Calculated properties

HgBeS2 (space group P-4m2) was studied in r²SCAN, where its convex hull distance ΔE_hull equals 101 meV/atom, its atomisation energy per atom equals 3.17 eV atom⁻¹, its density equals 5.83 g/cm3 and its energy of formation including the spin-orbit interaction equals -0.640 eV atom⁻¹.